Computed values

NbCl<sub>5</sub> + SiH<sub>2</sub>I<sub>2</sub> → NbCl<sub>4</sub>I + SiH<sub>2</sub>ClI (gas-phase ligand exchange); ωB97X-D3(BJ); molar activation entropy from infinitely separated reactants along the singlet reaction path at 1 bar and 298 K -179.7 J/(mol K); ZPVE term in the enthalpy barrier for the singlet channel with respect to infinitely separated reactants 3.0 kJ mol⁻¹
the gas-phase silylation WCl5 + SiHCl3 → W(SiCl3)Cl4 + HCl; ωB97X-D3(BJ) (ωB97X-V for some structures); entropy of activation at 298 K and 1 bar (doublet pathway, from separated reactants) -161.5 J/(mol K); ZPE contribution to ΔH‡ relative to the separated reactants on the doublet surface -7.0 kJ mol⁻¹